Computed values

At the DFT (r2SCAN) level, AlSc5 (Cm, #8) shows a volume of 23.1 Å³ per atom.
According to DFT (r2SCAN), pyrochlore Sn2Nd2O7 has an elastic constant (C11) of 303 GPa, an elastic constant (C12) of 120 GPa and an elastic constant (C44) of 96.6 GPa.
According to DFT (r2SCAN), YCo2Ge2 (I4/mmm) has a states at the Fermi level per eV per atom of its element (Y 4d) of 0.49, a states at the Fermi level per eV per atom of its element (Co 3d) of 0.67, a states at the Fermi level per eV per atom of its element (Ge 4s) of 0.025 and a states at the Fermi level per eV per atom of its element (Ge 4p) of 0.19.
At the r2SCAN+rVV10 level, SnBaRb2Se4 (I-42m, #121) shows a computed least direct gap of 2.30 eV and a computed band gap with spin-orbit coupling of 2.18 eV.
At the DFT (r2SCAN) level, Ti3IrPd2 (P4/mmm) shows a states at Fermi level with spin-orbit coupling of 0.91 per eV per atom.
At the DFT (r2SCAN) level, SnIn12Mg3 (P4/mmm, #123) shows a volume of 24.9 Å³ per atom.
According to DFT (r2SCAN), GaAu4La2Ge3 (P-4m2, #115) has a field gradient Vzz (La) of 4.24 ×10²¹ V/m², a field gradient's asymmetry (La) of 0.67, a quadrupole coupling size (La) of 21.1 MHz, a highest NQR line (La) of 4.31 MHz, a field gradient Vzz (Ga) of -6.43 ×10²¹ V/m² and a field gradient's asymmetry (Ga) of 0.00.
According to r2SCAN+rVV10, C10H8CdCl2N2 (Pban, #50) has a hole mass (along c) of 0.92 m_e, a hole mass (along a) of 12 m_e and a hole mass (along b) of 19 m_e.